PBEsol run on CuSnF6 (No. 2) finished: lattice parameter a = 5.104 angstrom, unit-cell edge length b = 5.197 angstrom, c lattice constant = 5.410 angstrom
PBEsol run on (11-20) MgZn4Te5 surface (No. 160), 6.5 Å film finished: valence band maximum below the vacuum level = 5.29 eV
PBEsol run on (001) Al4SiO8 surface (No. 12), 7.4 Å film finished: mean nearest-neighbor separation = 1.778 angstrom, extent of the slab's atomic coordinates along the surface normal = 6.665 angstrom, separation of the closest pair of atoms = 1.728 angstrom
LDA run on Fe8SeSTe6 (No. 38) finished: N(E) within ~0.4 eV of EF = 0.924 states/eV per atom, spin polarization ratio near the Fermi energy = -10.17 %, largest single-site spin moment (m_max) = 1.779 Bohr magnetons
PBE run on HfSiC2 (No. 156) finished: electron effective mass = 0.78 m₀
r2SCAN run on YFeCoB2 (No. 119) (remark: doubtful: it includes the strain energy of another functional's geometry) finished: mixing enthalpy with respect to I4/mmm YCo2B2 and I4/mmm YFe2B2 = 11.38 meV/atom
PBE run on Ba6Sr6Pb4S3O (No. 42) finished: average volume per atom = 38.5 A^3/atom
PBEsol run on (11-20) MgHgSe2 surface (No. 160), 10.7 Å film finished: calculated VBM–CBM gap = 1.17 eV